## B2 KCl [Pm-3m], Se substituting for Cl, 1 in 16
GGA-PBEsol results
remark: doubtful: two programs disagree under PBEsol
largest single-site spin moment (m_max): 0.456 Bohr magnetons

## Ag3Li [Pm-3m]
PET-OMat-S (machine-learned potential) results
average volume per atom: 17 Å^3/atom

## InY2N3 [I4/mmm], neutral lithium interstitial (Li_{i}), calculated in a cell of 30 atoms
GGA-PBEsol results
greatest distance moved by any host atom: 0.341 Å

## FeTl2GeTe4 [I-42m], (100)-oriented surface, 4.1 Å thick film
GGA-PBE results
remark: doubtful: it includes the strain energy of another functional's geometry
specific surface energy: 0.2 J m⁻²

## 3C-SiC [F-43m], (110) surface, 6.2 Å film, hydrogen-capped
GGA-PBEsol results
electron affinity χ: 2.8 eV

## CaMgHf2P4 [P4/mmm], neutral Ca-on-Mg antisite, 64-atom cell
GGA-PBE results
remark: doubtful
density of electronic states g(E) within roughly 0.4 eV on either side of the Fermi level: 0.273 states/eV per atom

## Ti2CN [P4/mmm], (110)-oriented surface, 4.2 Å thick film
LDA results
density of electronic states g(E) within roughly 0.2 eV on either side of the Fermi level: 0.359 states/eV per atom

## NiPdGeSi [P2_1/m]
GGA-PBE results
density of electronic states g(E) within roughly 0.4 eV on either side of the Fermi level: 0.340 states/eV per atom

## ordered PbS0.5Se0.5 [P3m1]
r²SCAN results
hole effective mass (harmonic mean over directions): 0.260 m0

## Cd6TeSSe4 [Cm]
revPBE results
hole effective mass (harmonic mean over directions): 0.249 m0

## quartz-type GeO2, (0001)-oriented surface, 13.3 Å thick film
GGA-PBEsol results
electron affinity χ: 5.1 eV

## Ni2Ru2PdPtSi3 [Amm2]
GGA-PBEsol results
average volume per atom: 13 Å^3/atom

## Al3Ga3As5Sb [P3m1]
GFN1-xTB (tight binding) results
single-crystal elastic constant C44: 19.73 GPa
ν (Hill average): 0.327
Vickers hardness predicted by an empirical model: 3.621 GPa

## NiAs-type SnPt, (11-20)-oriented surface, 8.2 Å thick film
r²SCAN results
remark: doubtful: it includes the strain energy of another functional's geometry
specific surface energy: 1.2 J m⁻²

## gamma-AlTi, (110)-oriented surface, 4.0 Å thick film
GGA-PBEsol results
remark: doubtful: it includes the strain energy of another functional's geometry
specific surface energy: 1.9 J m⁻²

## B2 CsI, (110)-oriented surface, 15.9 Å thick film
GGA-PBEsol results
ionization potential (IP): 5.0 eV
observed: CsI (Pm-3m): ionisation energy = 6.45 eV (photoelectric threshold)